Calculated properties

* 2D heterostructure InOCl/Cu2WS4: r2SCAN+rVV10 with HSE06 band edges (remark: this method failed a lab check: barrier for holes) hole barrier from the lower sheet into the upper 2.35 eV
* Pt on In2AsP(110): r2SCAN with HSE06 band edges (remark: this method failed a lab check: a barrier's change between two contacts on one III–V crystal; this method failed a lab check: a barrier's change between two nitrides or other such compounds on Si or Ge) electron barrier 0.0242 eV, hole barrier 0.727 eV
* GaAs(110)/NdScO3(100) stack: r2SCAN+rVV10 work of separation 1.35 J/m², shortest distance across 1.94 Å, interface dipole 1.10 eV
* CoHf on amorphous SiO2: r²SCAN (remark: a learned potential made the glass) effective work function 3.69 eV, work function of the parted electrode 3.36 eV, unrelaxed work of separation 2.44 J/m²
* PtTe(0001)/ZrB2(11-20) stack: r2SCAN+rVV10 work of separation 1.85 J/m², shortest distance across 2.27 Å, contact potential 0.784 eV
* Ho(10-10)/WC(11-20) stack, lattice match 4: r2SCAN+rVV10 work of separation 3.72 J/m², shortest distance across 2.18 Å, contact potential -1.32 eV
* Mn2Fe3Ga3 (space group #47): r²SCAN bulk modulus 114 GPa
* Pt2Si on AlSb(110): r²SCAN interface energy 0.193 J/m²
* GaSb(001) covered by TaN: r2SCAN with HSE06 band edges (remark: this method failed a lab check: a barrier's change between two contacts on one III–V crystal; this method failed a lab check: a barrier's change between two nitrides or other such compounds on Si or Ge) electron barrier 0.551 eV, hole barrier -0.0135 eV
* NiGe(101)/Ca3BN3(110) stack: r2SCAN+rVV10 shortest distance across 1.91 Å, interface dipole 2.80 eV
* PbI2(0001) [4H polytype]/hexagonal MoS2(0001) stack: r2SCAN+rVV10 work of separation 0.207 J/m², shortest distance across 3.68 Å, interface dipole -0.0712 eV
* PrMg2(111)/Cu2O(111) stack: r2SCAN+rVV10 shortest distance across 2.26 Å, interface dipole -0.864 eV
* Y3HgTe2 (space group #164), partner: MgO(001), face: (0 0 1): r2SCAN+rVV10 work of adhesion to MgO(001) by r2SCAN+rVV10 0.72 J/m², wetting ratio with MgO(001) by r2SCAN+rVV10 0.32
* NaCl(100)/zinc-blende BN(100) stack: r2SCAN+rVV10 work of separation 0.316 J/m², shortest distance across 2.03 Å, interface dipole -0.826 eV
* Ag(111)/YTaO4(010) stack: r2SCAN+rVV10 (remark: this method failed a lab check: work of separation) work of separation 0.536 J/m²
* R-3m Y2C(0001) on Fm-3m ZrO2(111): r2SCAN+rVV10 with HSE06 band edges (remark: this method failed a lab check: a barrier's change between two metals on one substrate) electron barrier 0.364 eV, hole barrier 4.63 eV
* Fm-3m Ag(110) on R-3m KLaTe2(0001), fit 3: r2SCAN+rVV10 with HSE06 band edges (remark: this method failed a lab check: a barrier's change between two metals on one substrate) electron barrier 1.99 eV, hole barrier -0.0315 eV
* NbO2(101)/Ca4As2O(001) stack: r2SCAN+rVV10 work of separation 0.992 J/m², shortest distance across 2.20 Å, interface dipole 0.393 eV
* BaNbO3(100)/CaSe(100) stack: r2SCAN+rVV10 (remark: this method failed a lab check: work of separation) work of separation 1.55 J/m²
* AuSn4(010)/Ba2SnO4(001) stack: r2SCAN+rVV10 shortest distance across 2.17 Å, interface dipole 2.49 eV
* hexagonal MoS2(0001)/CdTe(111)B stack: r2SCAN+rVV10 work of separation 0.343 J/m², shortest distance across 2.98 Å, interface dipole -0.235 eV
* TiN(100)/HoN(100): r2SCAN+rVV10 with HSE06 band edges (remark: this method failed a lab check: a barrier's change between two metals on one substrate; 4f levels left out) electron barrier -0.221 eV, hole barrier 1.05 eV
* P63/mmc SrAgP(10-14) on P42/mnm TiO2(100), fit 3: r2SCAN+rVV10 with HSE06 band edges valence offset (film less substrate) 3.26 eV, conduction offset (film less substrate) 0.827 eV
* TaN on CdSe(0001): r2SCAN with HSE06 band edges (remark: this method failed a lab check: a barrier's change between two contacts on one III–V crystal; this method failed a lab check: a barrier's change between two nitrides or other such compounds on Si or Ge) electron barrier 0.136 eV, hole barrier 1.28 eV